DFT results

At the r2SCAN level, the (10-10) surface of NaBaAs (P-62m) shows a γ_surf of 0.63 J/m².

At the r2SCAN level, the (11-26) surface of Hf2ZrB6 (P6/mmm) shows a γ_surf of 3.15 J/m².

According to r2SCAN, the (11-1) surface of LiPH2Se2 (C2/m) has a γ_surf of 0.10 J/m².

According to r2SCAN, the (20-1) surface of RbIn5S8 (C2/m) has a γ_surf of 0.28 J/m².

According to r2SCAN, the (40-1) surface of Hf3Zr2Ni2 (C2/m) (spin-restricted) has a γ_surf of 2.01 J/m².

According to r2SCAN, the (001) surface of Pd15Cu4Cd (P4/mmm) has a γ_surf of 1.46 J/m².

According to r2SCAN, the (510) surface of Pd7Au3 (C2/m) has a γ_surf of 1.36 J/m².

At the r2SCAN level, the (10-1) surface of Ti2S3 (C2/m) shows a γ_surf of 0.47 J/m².

According to r2SCAN, the (100) surface of Fe13Pt3 (Pm-3m) has a γ_surf of 2.51 J/m².

At the r2SCAN level, the (210) surface of Ca6ZrO8 (Fm-3m) shows a γ_surf of 1.31 J/m².

At the r2SCAN level, the (100) surface of EuSnI4 (P21) shows a γ_surf of 0.12 J/m².

At the r2SCAN level, the (201) surface of Sc4Te3Se (Cmmm) shows a γ_surf of 0.44 J/m².

At the r2SCAN+rVV10 level, the (10-12) surface of AlB2-type BaGa2 (P6/mmm) shows a γ_surf of 0.94 J/m².

As measured, Fe (Im-3m) has a mean surface energy of 1.95 J/m². At the r2SCAN level, the (111) surface of bcc Fe (Im-3m) shows a γ_surf of 2.76 J/m².

According to r2SCAN, the (110) surface of ZnGa2SiAs4 (I-42m) has a γ_surf of 0.75 J/m².

According to r2SCAN, the (110) surface of Y3Ag (Pnma) has a γ_surf of 1.11 J/m².

At the r2SCAN+rVV10 level, the (213) surface of chalcopyrite cadmium tin phosphide (remark: may be polar) shows a γ_surf of 0.96 J/m².

According to r2SCAN, the (11-21) surface of LaNi4Ga (P-6m2) (spin-restricted) has a γ_surf of 1.59 J/m².

At the r2SCAN level, the (001) surface of FeCo4Ni7 (P-1) shows a γ_surf of 2.22 J/m².

At the r2SCAN level, the (11-28) surface of Sr3SbBO3 (P63/mmc) shows a γ_surf of 0.83 J/m².

At the r2SCAN level, the (10-1) surface of Ba3Si4P6 (P21/m) shows a γ_surf of 0.59 J/m².

At the r2SCAN level, the (013) surface of Ti2PdCu2 (Immm) shows a γ_surf of 1.98 J/m².

At the r2SCAN+rVV10 level, the (110) surface of P4O7Se (P-1) shows a γ_surf of 0.16 J/m².

According to r2SCAN+rVV10, the (001) surface of Ra2IrO5 (Pnma) has a γ_surf of 0.58 J/m².

At the r2SCAN level, the (111) surface of Li2MgSi (P-43m) shows a γ_surf of 0.68 J/m².

According to r2SCAN+rVV10, the (001) surface of Ca3SnSe4 (P4/mmm) has a γ_surf of 0.44 J/m².

At the PBEsol level, the (10-10) surface of wurtzite mercuric sulfide (P63mc) shows a γ_surf of 0.22 J/m².

At the r2SCAN+rVV10 level, the (010) surface of TlBi2F7 (Cmmm) shows a γ_surf of 0.19 J/m².

According to r2SCAN, the (21-31) surface of LaCo4B (P6/mmm) has a γ_surf of 1.86 J/m².

At the r2SCAN level, the (210) surface of TiPdSi (Pnma) shows a γ_surf of 1.85 J/m².

At the r2SCAN level, the (013) surface of Fe2CuGe2 (Pmma) shows a γ_surf of 1.52 J/m².

According to r2SCAN, the (201) surface of olivine-type calcium thiosilicate has a γ_surf of 0.58 J/m².